Computed values

According to PBEsol, the 4H polytype of LaLuO3 (cell relaxed at zero pressure) (remark: not checked against measurements; the 4H hexagonal cell is probably only metastable; the 4H hexagonal cell's phonons weren't tested) has an energy difference ΔE relative to the perovskite structure of 598.4 meV per formula unit.
At the LDA level, the 4H polytype of BaSnO3 (cell relaxed at zero pressure) (remark: not checked against measurements; the 4H hexagonal cell's phonons weren't tested) shows an energy difference ΔE relative to the perovskite structure of 436.6 meV per formula unit.
At the r2SCAN+rVV10 level, 4H hexagonal AgTaO3 (stress-free) (remark: not checked against measurements; the 4H hexagonal cell's phonons weren't tested) shows an energy difference ΔE relative to the perovskite structure of 589.6 meV per formula unit.
According to LDA, 4H hexagonal YScO3 (stress-free) (remark: not checked against measurements; the 4H hexagonal cell is probably only metastable; the 4H hexagonal cell's phonons weren't tested) has an energy difference ΔE relative to the perovskite structure of 501.4 meV per formula unit.
At the r2SCAN+rVV10 level, 4H hexagonal NaNbO3 (stress-free) (remark: not checked against measurements; functionals give different forms of the 4H hexagonal cell; the 4H hexagonal cell's phonons weren't tested) shows an energy difference ΔE relative to the perovskite structure of 597.7 meV per formula unit.
At the r2SCAN+rVV10 level, the 4H polytype of NdScO3 (cell relaxed at zero pressure) (remark: not checked against measurements; the 4H hexagonal cell's phonons weren't tested) shows an energy difference ΔE relative to the perovskite structure of 672.2 meV per formula unit.
At the HSE06 on r2SCAN+rVV10 geometries level, the 4H polytype of BiAlO3 (cell relaxed at zero pressure) (remark: not checked against measurements; the 4H hexagonal cell's phonons weren't tested) shows an energy difference ΔE relative to the perovskite structure of 47.4 meV per formula unit.
According to HSE06 on r2SCAN+rVV10 geometries, the 4H polytype of CaGeO3 (cell relaxed at zero pressure) (remark: not checked against measurements; the 4H hexagonal cell's phonons weren't tested) has an energy difference ΔE relative to the perovskite structure of 211.4 meV per formula unit.
At the HSE06 on r2SCAN+rVV10 geometries level, the ilmenite phase of DyAlO3 (cell relaxed at zero pressure) (remark: not checked against measurements; the ilmenite-type cell's phonons weren't tested) shows an energy difference ΔE relative to the perovskite structure of 916.2 meV per formula unit.
At the LDA level, SrTiO3 (structure type: defect pyrochlore) (cell relaxed at zero pressure) (remark: not checked against measurements; the defect-pyrochlore cell's phonons weren't tested) shows an energy difference ΔE relative to the perovskite structure of 1986.9 meV per formula unit.
At the HSE06 on r2SCAN+rVV10 geometries level, BaTiO3 (structure type: defect pyrochlore) (cell relaxed at zero pressure) (remark: not checked against measurements; the defect-pyrochlore cell is probably only metastable; the defect-pyrochlore cell's phonons weren't tested) shows an energy difference ΔE relative to the perovskite structure of 1707.7 meV per formula unit.
According to LDA, the ilmenite phase of CdZrO3 (cell relaxed at zero pressure) (remark: not checked against measurements; the ilmenite-type cell's phonons weren't tested) has an energy difference ΔE relative to the perovskite structure of -8.7 meV per formula unit.